DFT results

Task: estimate the HSE06 + SOC result for holes in C₄H₁₈Cl₆Hg₃N₂O₂S₂ (P1̄) (remark: The holes are so heavy that they may hop rather than move in bands, which the calculation assumes).
Answer: thermopower at 600 K for a doping level of 1e+18 cm⁻³ 755 μV K⁻¹, thermopower at 600 K for a doping level of 1e+19 cm⁻³ 557 μV K⁻¹, thermopower at 600 K for a doping level of 1e+20 cm⁻³ 358 μV K⁻¹ and thermopower at 600 K for a doping level of 1e+21 cm⁻³ 158 μV K⁻¹

Task: estimate the r2SCAN result for GaO₃Pr (Pnma) (at T = 300 K).
Answer: cutoff frequency for 50% of the phonon heat transport in 100 nm grains 76 1/cm and cutoff frequency for 90% of the phonon heat transport in 100 nm grains 360 1/cm

Q: What does r2SCAN give for Ba2Sc2O5 (Ima2)?
A: The average volume per atom is 16.3 Å³ per atom.

Task: estimate the r2SCAN result for Ca2PbSi3O9 (P-1).
Answer: static k value 11.7